Calculated properties

* Zr2FeSi2 (space group P4/mbm), (1 0 0) facet, 6.1 Å film: PBEsol+DMFT largest persistent d-electron local moment in the paramagnet 0.271 μB, highest instantaneous on-site magnetic moment of the d electrons 1.742 μB, quasiparticle mass renormalization 1.142
* HfRuGa (space group P-62m), (10-10) facet, 18.2 Å film: r2SCAN meta-GGA mean distance to the closest neighbouring atom 2.596 Å, film thickness (nucleus to nucleus) 16.98 Å, shortest interatomic distance 2.450 Å
* Ti3V2C5, (010) thin film, about 8 Å thick: DFT-LDA electron work function 4.54 eV
* Sr2Ag4SbAs3 (space group C222), Sn substituting for As (8-fold site), 1 in 9: GGA-PBEsol substitution energy E_sub 0.00 eV
* Zr6Mn7 (space group R-3m), (10-11) facet, 4.2 Å film: HSE06 hybrid DFT (remark: doubtful: it includes the strain energy of another functional's geometry) specific surface energy 2.08 J m-2
* Hf8Sn (space group I4/mmm): PET-OMAD-S (machine-learned potential) enthalpy of formation -0.13 eV atom⁻¹
* RuIr4Co3 (space group P4/mmm), (1 1 0) facet, 3.7 Å film: HSE06 hybrid DFT electron work function 4.99 eV
* InGa4NAs4 (space group R3m), Cd_Ga center (site 1 of 4), 1 in 16: AM05 (remark: doubtful) total spin magnetic moment of the cell 0.000 μB, maximum site-projected spin moment 0.000 μB
* Zr2Ti2NbN5 (space group R3m), Nb_Zr^{0} center (site 2 of 2), 40-atom cell, from the pure elements: GGA-PBEsol energy of formation 1.25 eV
* Fe3Co4 (space group Fmmm): PBEsol+DMFT calculated VBM–CBM gap 0.00 eV
* Be4CdTe5 (space group I-4m2), (1 0 0) facet, 6.1 Å film: PET-OMAD-S+D3(BJ) (machine-learned potential) specific surface energy 0.73 J m-2
* Pt6Cu5Al (space group Cmmm): GGA-PBEsol enthalpy of formation -0.34 eV atom⁻¹
* Ba3Au3Ag2 (space group Cmcm), (1 1 0) facet, 8.8 Å film: r²SCAN+D3(BJ)-ATM N(E) within ~0.2 eV of EF 0.582 states/eV per atom
* Ca5ZnO6 (space group C2/m), (0 1 0) facet, 10.0 Å film: r2SCAN meta-GGA calculated VBM–CBM gap 2.40 eV
* In2AlAsSb2 (space group I-4m2), (1 0 0) facet, 4.4 Å film: PBEsol+D3(BJ) (remark: doubtful: it includes the strain energy of another functional's geometry) specific surface energy 0.69 J m-2
* Hf5S7Se3, As_S center (site 6 of 7) in a sheet, 1 in 14: r2SCAN meta-GGA (remark: doubtful) total spin magnetic moment of the cell 0.333 μB, maximum site-projected spin moment 0.070 μB
* Y2PtAl6Ge4 (space group R-3m), Si_Ge center (7-fold site), 1 in 16: BEEF-vdW (remark: doubtful: it includes the strain energy of another functional's geometry) substitution energy E_sub 0.13 eV
* VRu3Ge2 (space group P4/mmm): PET-OMat-S (machine-learned potential) lowest ω_opt(Γ) (< 0 if imaginary) 74.15 cm-1
* Mg2Pd4AuBi (space group R-3m), (11-20) facet, 4.5 Å film: GGA-PBEsol electron work function 4.15 eV
* Rh2Si (space group Pnma), Al_Si center, 1 in 8: GGA-PBEsol N(E) within ~0.4 eV of EF 0.655 states/eV per atom
* Ge3Bi10Se2Te21 (space group Cm), middle pair: r²SCAN+rVV10 shortest Se···Se pair distance d_min 5.999 Å
* Ti2VFe (space group P4/mmm): r2SCAN meta-GGA lowest ω_opt(Γ) (< 0 if imaginary) 174.3 cm-1
* Sr3Au4Al2 (space group C2/m), (0 1 0) facet, 6.9 Å film: GGA-PBEsol electron work function 3.17 eV
* Ba2Y2LiCuSe6 (space group Pm): HSE06 hybrid DFT enthalpy of mixing ΔH_mix from the P21/m end members BaYCuSe3 and BaYLiSe3 -3.590 meV per atom
* Ti2CoAl2 (space group I4mm), neutral Al vacancy (4-fold site), 25-atom cell: r²SCAN+rVV10 N(E) within ~0.4 eV of EF 0.792 states/eV per atom
* BaPd2Cu3 (space group P6/mmm): WC N(E) within ~0.4 eV of EF 0.306 states/eV per atom
* Sc6As4SeS (space group C2): r2SCAN meta-GGA average volume per atom 20.1 Å³/atom
* Ir4CoRu4 (space group Imm2): HSE06 hybrid DFT calculated VBM–CBM gap 0.00 eV
* HfNiAuAl (space group P-3m1), (10-10) surface, 7.3 Å film: HSE06 hybrid DFT N(E) within ~0.2 eV of EF 0.503 states/eV per atom
* ZnSbI (space group Cmcm): rVV10 bulk modulus B 23 GPa
* PdNi4, (100) thin film, about 7 Å thick ({211} on the underlying cubic axes): N12 N(E) within ~0.2 eV of EF 1.727 states/eV per atom, DOS spin polarization near EF -79.17 %, maximum site-projected spin moment 0.689 μB
* Ti4Rh5Al (space group P4/mmm), (1 1 0) facet, 4.1 Å film: BEEF-vdW N(E) within ~0.2 eV of EF 0.894 states/eV per atom